A (100) slab of monoclinic B3HO5 (No. 4) was studied in r²SCAN, where its IP equals 8.75 eV.
Within r²SCAN, a (130) slab of orthorhombic vanadium(V) oxide (No. 35) is found to have an IP of 8.68 eV.
Within r²SCAN, a (11-20) slab of trigonal KMoNaO4 (No. 156) is found to have an IP of 6.70 eV.
A (0001) slab of trigonal B3MgN3Se (No. 147) was studied in r²SCAN, where its IP equals 6.07 eV.
The (0001) surface of Sr2As3O9I (P-3) was studied in r2SCAN+rVV10, where its IP equals 7.57 eV.
Within r2SCAN+D4, the (001) surface of β-TeO2 (Pbca) is found to have an IP of 6.09 eV.
A (001) slab of monoclinic Cl6Cu2Ni (No. 12) was studied in r2SCAN+U, where its IP equals 7.23 eV.
A (11-20) slab of trigonal BBe5NO5 (No. 156) was studied in r²SCAN, where its IP equals 5.77 eV.
The (01-12) surface of MgCN2 (R-3m) was studied in r²SCAN, where its IP equals 5.67 eV.
A (001) slab of orthorhombic AgSbSe (No. 61) was studied in r2SCAN+rVV10, where its IP equals 5.23 eV.
Within r²SCAN, a (010) slab of orthorhombic Fr2PtSb2 (No. 63) is found to have an IP of 2.36 eV.
A (110) slab of cubic barium bismuthate (No. 225) was studied in r²SCAN, where its IP equals 5.00 eV.
A (110) slab of orthorhombic N3NaSi2 (No. 36) was studied in r²SCAN, where its IP equals 4.54 eV.
Within r²SCAN, a (03-2) slab of triclinic MgPbRb6S12Sc4 (No. 2) is found to have an IP of 4.66 eV.
A (0001) slab of trigonal F13InZr3 (No. 164) was studied in r2SCAN+rVV10, where its IP equals 6.32 eV.
Within r²SCAN, a (001) slab of tetragonal AuCsGeS4 (No. 136) is found to have an IP of 4.69 eV.
The (101) surface of KCoO2 (I-42d) was studied in r²SCAN, where its IP equals 3.12 eV.
Within r²SCAN, a (01-11) slab of trigonal Al2C2Ca (No. 164) is found to have an IP of 3.29 eV.
Within r²SCAN, a (010) slab of monoclinic AsCd3Cr8InS12Se3 (No. 6) is found to have an IP of 5.31 eV.
Within r²SCAN, the (001) surface of CsK2NaGe2Si2 (Pnma) is found to have an IP of 2.62 eV.
Within r²SCAN, a (111) slab of orthorhombic Co2KTe2 (No. 63) is found to have an IP of 4.23 eV.
The (11-28) surface of K2AgHgAsSe (P-3m1) was studied in r2SCAN+rVV10, where its IP equals 3.90 eV.
Within r2SCAN+rVV10, the (110) surface of K2AsSe3 (C2/m) is found to have an IP of 4.61 eV.
The (001) surface of Cs3Hg2SnBi (P21/m) was studied in r²SCAN, where its IP equals 3.03 eV.